Calculated properties

GaHg₂NaTe₄ (I-42m)
functional: MACE-MPA-0 (machine-learned potential)
elastic constant C44: 11.64 GPa
Poisson's ratio (Hill average): 0.354
longitudinal speed of sound in a polycrystal: 2.622 km/s
transverse speed of sound in a polycrystal: 1.245 km/s
elastic Debye temperature: 125.7 K

CuGa₄Ni₂ (I4/mmm)
functional: SevenNet-l3i5 (machine-learned potential)
elastic constant C44: 37.77 GPa
Poisson's ratio (Hill average): 0.405
longitudinal speed of sound in a polycrystal: 4.393 km/s
transverse speed of sound in a polycrystal: 1.753 km/s
elastic Debye temperature: 245.1 K

Li₂O₄SbTl (I-42m)
functional: MACE-MPA-0 (machine-learned potential)
elastic constant C44: 8.55 GPa
Poisson's ratio (Hill average): 0.380
longitudinal speed of sound in a polycrystal: 3.618 km/s
transverse speed of sound in a polycrystal: 1.591 km/s
elastic Debye temperature: 216.2 K

Ge₂Ni₂Zr (I4/mmm)
functional: MACE-MPA-0 (machine-learned potential)
elastic constant C44: 70.98 GPa
Poisson's ratio (Hill average): 0.333
longitudinal speed of sound in a polycrystal: 5.377 km/s
transverse speed of sound in a polycrystal: 2.689 km/s
elastic Debye temperature: 365.9 K

lithium hexafluorosilicate (Li₂SiF₆) (P-31m)
functional: SevenNet-0 (machine-learned potential)
elastic constant C44: 37.37 GPa
Poisson's ratio (Hill average): 0.210
longitudinal speed of sound in a polycrystal: 5.991 km/s
transverse speed of sound in a polycrystal: 3.628 km/s
elastic Debye temperature: 565.2 K

In6AlAs6Sb (R3m)
functional: DFT (PBEsol)
elastic constant C44: 23.41 GPa
Poisson's ratio (Hill average): 0.296
Vickers hardness (empirical estimate): 3.918 GPa
longitudinal speed of sound in a polycrystal: 4.071 km/s
transverse speed of sound in a polycrystal: 2.193 km/s
elastic Debye temperature: 239.2 K

C₂GeSi₃ (I-4m2)
functional: PET-MAD-S 1.6 (machine-learned potential)
elastic constant C44: 115.7 GPa
Poisson's ratio (Hill average): 0.253
Vickers hardness (empirical estimate): 14.58 GPa
longitudinal speed of sound in a polycrystal: 8.744 km/s
transverse speed of sound in a polycrystal: 5.029 km/s
elastic Debye temperature: 705.2 K

Li2Be2PAs (P4mm)
functional: PET-OMat-S (machine-learned potential)
elastic constant C44: 43.50 GPa
Poisson's ratio (Hill average): 0.189
longitudinal speed of sound in a polycrystal: 6.485 km/s
transverse speed of sound in a polycrystal: 4.017 km/s
elastic Debye temperature: 551.2 K

Mg3Sc4Rh (P4/mmm)
functional: SevenNet-l3i5 (machine-learned potential)
elastic constant C44: 15.13 GPa
Poisson's ratio (Hill average): 0.392
longitudinal speed of sound in a polycrystal: 4.392 km/s
transverse speed of sound in a polycrystal: 1.853 km/s
elastic Debye temperature: 223.1 K

NiSnSb (R-3m)
functional: PET-OMat-S (machine-learned potential)
elastic constant C44: 27.89 GPa
Poisson's ratio (Hill average): 0.398
longitudinal speed of sound in a polycrystal: 3.567 km/s
transverse speed of sound in a polycrystal: 1.470 km/s
elastic Debye temperature: 178.7 K

GdSnAl3 (I4mm)
functional: r2SCAN meta-GGA
elastic constant C44: -20.42 GPa
largest spin moment on one atom: 7.240 μB

AgInTiZr (P4mm)
functional: MACE-MPA-0 (machine-learned potential)
elastic constant C44: 62.99 GPa
Poisson's ratio (Hill average): 0.323
longitudinal speed of sound in a polycrystal: 4.297 km/s
transverse speed of sound in a polycrystal: 2.197 km/s
elastic Debye temperature: 271.6 K

SnGe4 (R3m)
functional: PET-OMat-S (machine-learned potential)
elastic constant C44: 29.72 GPa
Poisson's ratio (Hill average): 0.231
Vickers hardness (empirical estimate): 4.970 GPa
longitudinal speed of sound in a polycrystal: 4.279 km/s
transverse speed of sound in a polycrystal: 2.530 km/s
elastic Debye temperature: 280.1 K

PtTa₂W (P4/mmm)
functional: EAM (force field)
remark: doubtful: it relaxed to a cell whose proportions differ from the given one's by over 8%
elastic constant C44: 91.39 GPa
Poisson's ratio (Hill average): 0.347
longitudinal speed of sound in a polycrystal: 4.095 km/s
transverse speed of sound in a polycrystal: 1.983 km/s
elastic Debye temperature: 257.3 K

Cs₄HITe (I4mm)
functional: DFT (PBEsol)
elastic constant C44: 4.15 GPa
Poisson's ratio (Hill average): 0.298
longitudinal speed of sound in a polycrystal: 2.073 km/s
transverse speed of sound in a polycrystal: 1.113 km/s
elastic Debye temperature: 103.9 K

BaZn2PtAu (I4mm)
functional: MACE-MPA-0 (machine-learned potential)
elastic constant C44: 25.23 GPa
Poisson's ratio (Hill average): 0.370
longitudinal speed of sound in a polycrystal: 3.034 km/s
transverse speed of sound in a polycrystal: 1.377 km/s
elastic Debye temperature: 163.4 K

AuHf₂Ru (Fm-3m)
functional: DFT (PBEsol)
elastic constant C44: 57.14 GPa
Poisson's ratio (Hill average): 0.435

zirconium germanate (ZrGeO₄) (I4₁/amd)
functional: MACE-MPA-0 (machine-learned potential)
elastic constant C44: 79.37 GPa
Poisson's ratio (Hill average): 0.321
longitudinal speed of sound in a polycrystal: 7.503 km/s
transverse speed of sound in a polycrystal: 3.854 km/s
elastic Debye temperature: 558.0 K

Sc₂SeSn (R-3m)
functional: MACE-MPA-0 (machine-learned potential)
elastic constant C44: 61.07 GPa
Poisson's ratio (Hill average): 0.292
longitudinal speed of sound in a polycrystal: 4.648 km/s
transverse speed of sound in a polycrystal: 2.521 km/s
elastic Debye temperature: 296.1 K

N₅Sc₃Y₂ (I4/mmm)
functional: DFT (PBEsol)
elastic constant C44: 142.6 GPa
Poisson's ratio (Hill average): 0.198
longitudinal speed of sound in a polycrystal: 8.642 km/s
transverse speed of sound in a polycrystal: 5.304 km/s
elastic Debye temperature: 750.3 K

Cd3Zn4Te7 (R3m)
functional: SevenNet-l3i5 (machine-learned potential)
elastic constant C44: 13.46 GPa
Poisson's ratio (Hill average): 0.323
longitudinal speed of sound in a polycrystal: 3.296 km/s
transverse speed of sound in a polycrystal: 1.686 km/s
elastic Debye temperature: 176.3 K

As₂NSr₄ (I4/mmm)
functional: DFT (PBEsol)
elastic constant C44: 23.31 GPa
Poisson's ratio (Hill average): 0.275
longitudinal speed of sound in a polycrystal: 4.213 km/s
transverse speed of sound in a polycrystal: 2.345 km/s
elastic Debye temperature: 258.0 K

MgSe₂Zn (R-3m)
functional: PET-MAD-S 1.6 (machine-learned potential)
elastic constant C44: 29.46 GPa
Poisson's ratio (Hill average): 0.307
longitudinal speed of sound in a polycrystal: 4.666 km/s
transverse speed of sound in a polycrystal: 2.460 km/s
elastic Debye temperature: 303.0 K

AsBaCu (P-6m2)
functional: DFT (PBEsol)
elastic constant C44: 31.59 GPa
Poisson's ratio (Hill average): 0.241
longitudinal speed of sound in a polycrystal: 4.137 km/s
transverse speed of sound in a polycrystal: 2.416 km/s
elastic Debye temperature: 276.1 K